Simulation summary

rhombohedral Sn2InLiBr6 in R3 by r2SCAN+rVV10 -> density-of-states mass of conduction electrons 0.77 m₀, effective density of states in the conduction band at 300 K 1.7e+19 cm^-3, energy separation between the two lowest conduction bands 0.03 eV, mh* 0.47 m₀, hole density-of-states effective mass 0.44 m₀, VB effective density of states at 300 K 7.3e+18 cm^-3
tetragonal Lu2Ba3O5F2 in I4/mmm by r2SCAN -> density-of-states mass of conduction electrons 0.55 m₀, effective density of states in the conduction band at 300 K 1e+19 cm^-3, energy separation between the two lowest conduction bands 0.15 eV, mh* 1.7 m₀, hole density-of-states effective mass 5.3 m₀, VB effective density of states at 300 K 3.1e+20 cm^-3
triclinic C12H8F2OS in P-1 by r2SCAN+rVV10 -> density-of-states mass of conduction electrons 5.1 m₀, effective density of states in the conduction band at 300 K 2.9e+20 cm^-3, energy separation between the two lowest conduction bands 0.14 eV, mh* 5.5 m₀, hole density-of-states effective mass 7.0 m₀, VB effective density of states at 300 K 4.6e+20 cm^-3
trigonal VPuNaBr6 in P-31c by r2SCAN+U+rVV10 -> density-of-states mass of conduction electrons 22 m₀, effective density of states in the conduction band at 300 K 2.6e+21 cm^-3, gap to the next-higher conduction band in the same spin channel 0.00 eV, spin splitting between the conduction band edges 1.66 eV, hole density-of-states effective mass 24 m₀, VB effective density of states at 300 K 3e+21 cm^-3
monoclinic MnNiLa2O6 in C2/m by r2SCAN+U -> density-of-states mass of conduction electrons 0.84 m₀, effective density of states in the conduction band at 300 K 1.9e+19 cm^-3, gap to the next-higher conduction band in the same spin channel 1.31 eV, spin splitting between the conduction band edges 1.04 eV, mh* 0.84 m₀, hole density-of-states effective mass 1.1 m₀
monoclinic C7H2ClF3O2 in P2_1/c by r2SCAN+rVV10 -> density-of-states mass of conduction electrons 2.3 m₀, effective density of states in the conduction band at 300 K 8.8e+19 cm^-3, energy separation between the two lowest conduction bands 0.00 eV, mh* 2.6 m₀, hole density-of-states effective mass 5.2 m₀, VB effective density of states at 300 K 2.9e+20 cm^-3
monoclinic Hg3CsBr7 in C2/m by r2SCAN+rVV10 -> density-of-states mass of conduction electrons 0.48 m₀, effective density of states in the conduction band at 300 K 8.4e+18 cm^-3, energy separation between the two lowest conduction bands 1.13 eV, mh* 2.3 m₀, hole density-of-states effective mass 5.2 m₀, VB effective density of states at 300 K 3e+20 cm^-3
kröhnkite-type Na2Cd(SO4)2·2H2O by r2SCAN -> density-of-states mass of conduction electrons 0.58 m₀, effective density of states in the conduction band at 300 K 1.1e+19 cm^-3, energy separation between the two lowest conduction bands 0.54 eV, mh* 3.7 m₀, hole density-of-states effective mass 3.5 m₀, VB effective density of states at 300 K 1.6e+20 cm^-3
monoclinic C6H6BFO2 in P2_1/c by r2SCAN+rVV10 -> density-of-states mass of conduction electrons 8.6 m₀, effective density of states in the conduction band at 300 K 6.3e+20 cm^-3, energy separation between the two lowest conduction bands 0.00 eV, mh* 4.5 m₀, hole density-of-states effective mass 9.2 m₀, VB effective density of states at 300 K 7e+20 cm^-3
dittmarite-type KNiPO4·H2O by r2SCAN+U -> density-of-states mass of conduction electrons 23 m₀, effective density of states in the conduction band at 300 K 2.7e+21 cm^-3, gap to the next-higher conduction band in the same spin channel 0.00 eV, mh* 17 m₀, hole density-of-states effective mass 15 m₀, VB effective density of states at 300 K 1.4e+21 cm^-3
monoclinic Tl2KCl4 in C2/m by r2SCAN+rVV10 -> density-of-states mass of conduction electrons 3.2 m₀, effective density of states in the conduction band at 300 K 1.5e+20 cm^-3, energy separation between the two lowest conduction bands 1.27 eV, mh* 2.4 m₀, hole density-of-states effective mass 3.8 m₀, VB effective density of states at 300 K 1.8e+20 cm^-3
trigonal CoLi2NaH6 in P-3m1 by r2SCAN -> density-of-states mass of conduction electrons 1.6 m₀, effective density of states in the conduction band at 300 K 5e+19 cm^-3, energy separation between the two lowest conduction bands 1.73 eV, mh* 34 m₀, hole density-of-states effective mass 46 m₀, VB effective density of states at 300 K 7.9e+21 cm^-3
monoclinic PuAcN2Br in P2_1/m by r2SCAN -> density-of-states mass of conduction electrons 11 m₀, effective density of states in the conduction band at 300 K 9.7e+20 cm^-3, gap to the next-higher conduction band in the same spin channel 0.02 eV, mh* 5.5 m₀, hole density-of-states effective mass 7.6 m₀, VB effective density of states at 300 K 5.3e+20 cm^-3
trigonal Pd2MnO6 in P-31m by r2SCAN+rVV10 -> density-of-states mass of conduction electrons 0.80 m₀, effective density of states in the conduction band at 300 K 1.8e+19 cm^-3, gap to the next-higher conduction band in the same spin channel 0.34 eV, spin splitting between the conduction band edges 0.21 eV, mh* 3.1 m₀, hole density-of-states effective mass 6.1 m₀
monoclinic TiHfO4 in P2/c by r2SCAN -> density-of-states mass of conduction electrons 5.5 m₀, effective density of states in the conduction band at 300 K 3.3e+20 cm^-3, energy separation between the two lowest conduction bands 0.00 eV, mh* 2.3 m₀, hole density-of-states effective mass 3.5 m₀, VB effective density of states at 300 K 1.6e+20 cm^-3
monoclinic PaCu2Na2Se4 in C2/m by r2SCAN -> density-of-states mass of conduction electrons 3.7 m₀, effective density of states in the conduction band at 300 K 1.8e+20 cm^-3, gap to the next-higher conduction band in the same spin channel 0.18 eV, mh* 50 m₀, hole density-of-states effective mass 18 m₀, VB effective density of states at 300 K 1.9e+21 cm^-3